Computed values

DFT (r2SCAN) gives tetragonal ZrSnO$_4$ (space group #119) a lattice constant a of 3.973 Å, a lattice constant c of 10.73 Å, a density of 5.369 g/cm³ and a mean distance to the nearest neighbour of 2.060 Å. DFT (LDA) gives tetragonal MgY$_2$ (space group #123) a calculated band gap of 0.0 eV. DFT-PBEsol predicts that monoclinic TaNi (space group #11) has a calculated band gap of 0.0 eV. DFT (LDA) gives L12 titanium trialuminide (+1% axial strain along [110] at fixed cross-section) (remark: without LO-TO splitting) a top optical phonon of 353 cm⁻¹. MACE-MPA-0 (machine-learned potential) gives orthorhombic Hf$_3$TaCN$_3$ (space group #47) a bulk modulus of 305 GPa. r²SCAN+D3(BJ) gives SrCaAuP (space group F-43m) a calculated band gap of 0.7 eV. PET-MAD-S 1.6 (machine-learned potential) predicts that FrCsPb2F6 (space group Fm-3m) (-2.4% biaxial strain in the (111) plane, other dimensions held) (remark: without LO-TO splitting) has a top optical phonon of 483 cm⁻¹. mTASK predicts that LaHfSbO6 (space group P312) has a mean electron mass of 0.79 electron masses. DFT-PBEsol gives tetragonal ZrOSe (space group #129) (fixed ZrOS cell) (remark: doubtful: the gap is so narrow that the bands may be crossed or inverted) a calculated smallest direct gap of 0.049 eV. PET-OMAD-S (machine-learned potential) predicts that rhombohedral InGa$_4$N$_2$As$_3$ (space group #160) has a volume of 19 Å³ per atom. r²SCAN+D3(BJ) predicts that monoclinic ordered SnS$_{0.5}$Se$_{1.5}$ (space group #6) (remark: without LO-TO splitting) has a top optical phonon of 300 cm⁻¹. DFT (LDA) predicts that tetragonal LiZn$_2$GaS$_4$ (space group #121) (external pressure of 10 GPa) has a volume of 17 Å³ per atom. PET-MAD-S 1.6 (machine-learned potential) predicts that monoclinic CsLiSnBr$_4$Cl$_2$ (space group #5) ((001) plane strained biaxially by -3%) has a volume of 34 Å³ per atom. DFT (LDA) gives Ti2CoIn (space group F-43m) a net moment of 0.5 μB per atom. DFT-PBEsol gives rhombohedral ordered BaS$_{0.5}$Se$_{0.5}$ (space group #166) (-1.6% uniaxial strain parallel to [0001]) a volume of 33 Å³ per atom. DFT (r2SCAN) gives La2O3 (space group R-3) a lowest optical phonon at the zone centre (negative if imaginary) of 96.90 cm⁻¹, a mean lattice thermal conductivity at 300 K of 4.825 W/(m K), a lattice thermal conductivity across the c axis at 300 K of 5.532 W/(m K), a lattice thermal conductivity along the c axis at 300 K of 3.413 W/(m K) and a mean lattice thermal conductivity at 300 K with a single isotope of each element of 4.826 W/(m K). hybrid DFT (HSE06) predicts that trigonal ordered K$_{0.5}$Na$_{0.5}$ZnP (space group #164) (remark: doubtful: it includes the strain energy of another functional's geometry) has an energy of formation of -0.5 eV per atom. DFT-PBEsol predicts that tetragonal Ba$_2$In (space group #140) has a density of states within about 0.2 eV of the Fermi level of 1.059 states/eV per atom, a shear modulus (Hill average) of 8.72 GPa, a Young's modulus (Hill average) of 22.52 GPa, an elastic constant C11 of 27.69 GPa, an elastic constant C12 of 16.53 GPa and an elastic constant C13 of 9.90 GPa. PET-MAD-S 1.6 (machine-learned potential) predicts that trigonal SrLaIr (space group #156) has a lowest optical phonon at the zone centre (negative if imaginary) of 78.14 cm⁻¹. DFT (r2SCAN) predicts that monoclinic ordered Ta$_{0.5}$Nb$_{0.5}$As$_{0.5}$P$_{0.5}$ (space group #7) has an energy of formation of -0.9 eV per atom. DFT (r2SCAN) predicts that rhombohedral ZrNbMoP$_3$ (space group #146) has a density of 6.339 g/cm³, a mean distance to the nearest neighbour of 2.534 Å, a lattice constant a of 5.821 Å, a lattice constant c of 9.988 Å and a mean distance from the Zr site to its 6 nearest neighbours of 2.581 Å. HSE06+D3(BJ) gives tetragonal YBiO$_2$I$_2$ (space group #99) (+3% biaxial strain in (001), no Poisson relaxation) a calculated smallest direct gap of 2.885 eV, an energy relative to the unstrained cell of 20.23 meV/atom and a mean in-plane stress, positive in tension of 4.414 GPa. DFT (r2SCAN) gives orthorhombic Y$_2$Ga$_3$N$_5$ (space group #44) a hole mass (harmonic mean over directions) of 0.862 m_e, a shear modulus (Hill average) of 76.66 GPa, a Young's modulus (Hill average) of 195.9 GPa, a Poisson's ratio (Hill average) of 0.278 and a longitudinal speed of sound in a polycrystal of 6.486 km/s. M06-SX gives cubic IrLiIn$_2$ (space group #225) (fixed IrRhIn$_2$ cell) a density of states within about 0.2 eV of the Fermi level of 0.264 states/eV per atom and a mean Fermi velocity of 12.46 10⁵ m/s.